DFT results

Task: estimate the RPBE//rev-vdW-DF2 result for MoCl₅* → MoCl₄* + Cl* on Mo(110) already carrying 10.7 × 10¹⁴ O adatoms/cm² (in-plane cell area 1.12 nm²) (remark: the layer has a lower arrangement that the search missed; the layer rearranges into a higher form than its reference, and a lower one may exist; the clean surface's value is doubtful; further bonds break past the saddle).
Answer: energy of the transition state less that on the clean surface, both relative to the gas 4.47 eV

Q: What does optB88-vdW//rev-vdW-DF2 give for the reaction Ru(tmm)(CO)3* → Ru(CO)3* + tmm* on Ru(0001) precovered with 10.1 O per nm² (1.59 nm² cell, tmm: trimethylenemethane) (remark: the same calculation in rev-vdW-DF2 missed its lab check on clean surfaces' barriers; the barrier may be far too high, as the path may not begin at the reactant's lowest pose; DFT didn't follow the whole path; the clean surface's value is doubtful; it binds differently on the clean surface)?
A: The energy of the transition state less that on the clean surface, both relative to the gas is 2.94 eV.

Q: What does rev-vdW-DF2 give for CO₂* → CO* + O* on Si-terminated tetragonal MoSi₂(112) with 12.1 O/nm² preadsorbed (in-plane cell area 1.24 nm²) (remark: this method missed its lab check on clean surfaces' barriers; the layer has a lower arrangement that the search missed; the barrier may be too high, as the path starts above the reactants' lowest state; the surface itself rearranges; the layer rearranges into a higher form than its reference, and a lower one may exist; may include a further rebuilding of the surface; it binds differently on the clean surface)?
A: The energy of the transition state less that on the clean surface, both relative to the gas is 0.94 eV.

Task: estimate the RPBE//rev-vdW-DF2 result for the surface reaction SiH₂Cl₂(ads) → SiHCl₂(ads) + H(ads) on Ni/Si-terminated NiSi(111) with 2.6 Si adatoms per nm² (in-plane cell area 1.16 nm²) (remark: it binds differently on the clean surface).
Answer: energy of the transition state less that on the clean surface, both relative to the gas 0.22 eV

Task: estimate the optB88-vdW//rev-vdW-DF2 result for the reaction Cu(acac)2* → Cu(CH3C(O)CHC(CH2)O)(acac)* + H* on Al-terminated θ-CuAl2(001) precovered with 21.9 Cu per nm² (1.83 nm² cell, acac: acetylacetonate) (remark: the same calculation in rev-vdW-DF2 missed its lab check on clean surfaces' barriers; counts from the reactant's rearranged layer; the top may be too high, as its layer is in a higher form than the reactant's; the layer is metastable; the clean surface was searched harder than the layer; it binds differently on the clean surface).
Answer: energy of the transition state less that on the clean surface, both relative to the gas 1.21 eV

Task: estimate the optB88-vdW//rev-vdW-DF2 result for the elementary step RhCl(CO)₂* → RhCl(CO)* + CO* on Rh(111) in the presence of 7.9 preadsorbed CO per nm² (in-plane cell area 1.01 nm²) (remark: the same calculation in rev-vdW-DF2 missed its lab check on clean surfaces' barriers).
Answer: energy of the transition state less that on the clean surface, both relative to the gas 1.31 eV

Task: estimate the optB88-vdW//rev-vdW-DF2 result for the reaction Ni(CO)4* → Ni(CO)3* + CO* on Al/Ni-terminated NiAl(110) precovered with 4.3 CO per nm² (in-plane cell area 0.94 nm²) (remark: the same calculation in rev-vdW-DF2 missed its lab check on clean surfaces' barriers).
Answer: energy of the transition state less that on the clean surface, both relative to the gas -0.03 eV

Q: What does r2SCAN+rVV10//rev-vdW-DF2 give for the reaction H2* → 2 H* on Ir(111) precovered with 1.2 (MeCp) per nm² (in-plane cell area 1.61 nm²) (remark: the same calculation in rev-vdW-DF2 missed its lab check on clean surfaces' barriers; a stray imaginary mode, so a lower structure may lie near; the saddle is mainly another motion than the bond's breaking; the clean surface's cell may differ in width; the clean surface's value is doubtful)?
A: The energy of the transition state less that on the clean surface, both relative to the gas is 0.04 eV.